Q: What does DFT-PBE give for Co₂PtCu₄ (R3m) ((0001)-plane biaxial strain: -1.2%)?
A: The magnetization M is 0.49 μB/atom.

Q: What does DFT-r2SCAN give for TaMoRu2Co2 (Imm2)?
A: The magnetization M is 0.63 μB/atom.